Calculations on the breaking of the silicon-silicon bond in SiH2(OH)-SiH2SiH3 (a molecular model of silicon) by the F⁻ ion in water (microsolvated by 3 extra waters, 1 mol/L etchant, associative route) with ωB97M-V/SMD//B3LYP-D4 (remark: this method missed its lab check) yield a ΔEel(separated reactants → reactant complex) of -46.2 kJ mol⁻¹, a ΔE_elec of TS1 (Si-F formation) vs. separated reactants of -26.0 kJ mol⁻¹, an electronic energy of intermediate 1 (adduct) referenced to the infinitely separated reactants of -42.5 kJ mol⁻¹, a second-transition-state electronic energy ΔE measured from the isolated reactants (Si–Si bond scission) of -24.1 kJ mol⁻¹, an electronic energy ΔE of intermediate 2 (after bond scission, with a new group bound to the centre) referenced to the free reactants of -36.3 kJ mol⁻¹ and an electronic energy of the third transition state (hydrogen transfer) with respect to the separated reactants of -23.8 kJ mol⁻¹.
Calculations on dissociative electron capture by gaseous Ti(O)H2 to give Ti(O)H + H⁻ with B2GP-PLYP-D3(BJ)//ωB97X-D3(BJ) (remark: not checked against measurements) yield a thermochemical threshold at 0 K of 2.19 eV.
Calculations on a native gallium interstitial in monoclinic InGaZnO4 (IGZO) (P2/m, no. 10) (cation-ordered cell, M = 1 μB at charge +2, M = 0 μB at charge +1, metastable structure in charge state +2) with r2SCAN + one-dimensional multiphonon theory with HSE06 coupling (remark: one charge is never the lowest (negative U); the same atoms are lower as another defect; other routes probably dominate; such values missed their lab check badly, and real capture can be far faster) yield a direct multiphonon hole capture cross-section at 300 K, charge state +1 of 4.4e-23 cm².
Calculations on Mn on Ga's site in zinc-blende GaAs (F-43m) (charge -1, 5 unpaired electrons, no free-carrier scattering) with HSE06 (partly with r2SCAN force constants) + T-matrix and Boltzmann transport (remark: the same calculation in r2SCAN missed its lab check on dopants that give free carriers; the defect's scattering is probably a little low; leaves out scattering by the defect's spin or reorientation) yield a lattice contribution to the thermal conductivity at 300 K with 1 × 10¹⁷ defects per cm³ of 46.2 W/m-K, a phonon thermal conductivity at 300 K and a defect density of 1 × 10¹⁸ cm⁻³ of 45.9 W/m-K, a phononic thermal conductivity at 300 K with 1 × 10¹⁹ defects per cubic centimetre of 43.7 W/m-K, a lattice heat conductivity for 1 × 10²⁰ defects per cubic centimetre at 300 K of 32.8 W/m-K and a phonon heat conductivity for 1 × 10²¹ defects per cubic centimeter at 300 K of 16.2 W/m-K.
Calculations on the reaction N-H* + WOCl4 → N-WOCl3* + HCl on amorphous Si3N4 with 4.3 NH2 and 4.3 NH per nm² (1.16 nm² cell, gas at 10 Pa) with transition-state theory on r2SCAN+rVV10 (remark: this method missed its lab check on sticking probabilities; includes a surface proton's move; its edge-sharing tetrahedra may be unusually reactive; one patch of a glass that a learned potential made; the saddle may be that of another motion; the slab has a lower form) yield a log10 of the site-normalized net reaction rate in s⁻¹ at 150 °C, with competing channels neglected of -0.4, a log10 of the site-normalized net reaction rate in s⁻¹ at 250 °C, with competing channels neglected of 2.7, a log10 of the site-normalized net reaction rate in s⁻¹ at 350 °C, with competing channels neglected of 4.0 and a log10 of the site-normalized net reaction rate in s⁻¹ at 450 °C, with competing channels neglected of 4.0.
Calculations on the reaction Si-C + HCl → Si-Cl + H-C of one molecule with one Si-C bond in organosilicate glass (SiCOH) with 25% of its bridges as Si-CH2-Si (Si32C16O48H32 model) (arithmetic mean across 3 typical bonds) with r2SCAN on r2SCAN+rVV10 geometries (remark: barely checked against measurements; the glass is a bond-switching model; probably about 0.2 eV too low, to judge by coupled cluster on molecules) yield a reaction barrier measured from the free molecule and the empty glass of 1.91 eV and a barrier height from the molecule's lowest-energy configuration adjacent to the bond of 1.96 eV.
Calculations on an unsupported 2-cation-layer (001) slab cleaved from ferroelectric o-ZrO2 (Pca21) (polar axis [001], substitutions of 2 F for one O, 2 per side per 27 Å², surfaces named by the polarization before relaxation) with one-shot HSE06 on r2SCAN+rVV10 orbitals and geometries (remark: not checked against measurements; the film left that phase as it relaxed, and what it became depends on the search) yield a surface excess energy per unit area, averaged over the top and bottom surfaces and referenced to the crystal and free HF and H2O at 0 K of -1.454 J m-2 and an energy with respect to the bulk monoclinic (P21/c) phase and isolated HF and H2O molecules at 0 K of -1148.8 meV per cation.
Calculations on an O vacancy near the interface of amorphous HfO2 on one-layer WS2 (at a depth of 6.1 Å in amorphous HfO2 from interface 1, 3-fold coordinated by Hf) with HSE06+D3(BJ) (remark: one site in one model; one charge is only metastable; this method missed its lab check) yield a vertical level above valence band of monolayer WS2 (charge 0 to +1) of 1.57 eV, a lattice relaxation energy following the vertical 0 → +1 transition of 1.16 eV and a ΔQ = (Σ mi ΔR_i²)^½ between charge states +1 and 0 of 7.0 amu^½ Å.
With optB88-vdW//rev-vdW-DF2, we obtain for the reaction cyclo[C(CH2CH3)CH2CH2CHCH]* → EtCpH* + H* on Co(0001) (EtCpH: 1-ethylcyclopentadiene) (remark: not checked against measurements) a ΔEr (each adsorbed species calculated separately) of -0.28 eV.
With harmonic transition-state theory on RPBE//rev-vdW-DF2, we obtain for CH3CNCH3* → CH3CNCH2* + H* on the Al-terminated θ-CuAl2(001) surface a log₁₀ of the forward rate constant kf (s⁻¹) at 200 °C of 3.8, a log₁₀ of the forward rate constant kf (s⁻¹) at 300 °C of 5.2, a log₁₀ of the forward rate constant kf (s⁻¹) at 400 °C of 6.3 and a base-10 logarithm of the per-site reverse rate constant in s⁻¹ at 300 °C and unit coverages of 7.1.
Calculations on *Si2H6 → *SiH3SiH2 + *H on TaSi2(10-12) (Si-terminated) with harmonic transition-state theory on rev-vdW-DF2 (remark: this method missed its lab check on barriers; it probably has a faster way to split; the saddle is mainly another motion than the bond's breaking; further bonds break past the saddle) yield a base-10 logarithm of the per-site reverse rate constant in s⁻¹ at 300 °C and unit coverages of 8.1 and a common logarithm of the reaction probability per molecule striking the surface from the gas at 300 °C of 0.0.
Calculations on the dissociation of BaF⁺ in vacuum into a neutral barium atom and a singly charged fluorine cation with ωB97M-V//ωB97X-D3(BJ) (remark: not checked against measurements) yield a reaction energy for dissociation at 0 K of 18.65 eV.